DFT results

| Crystal | Space group | System | Functional | Result |
|---|---|---|---|---|
| Fe₃Mn | Pmm2 | ε_biax = -1.6% in the (010) plane | PBE | mean atomic volume 10.1 Å^3/atom |
| WV3SeTe7 | Pm | +0.5% biaxial strain in the (001) plane | rev-vdW-DF2 | density of states within about 0.4 eV of the Fermi energy 0.662 states/eV per atom; strain energy per atom 0.431 meV atom⁻¹; ⟨σ_∥⟩ (tension positive) 0.601 GPa |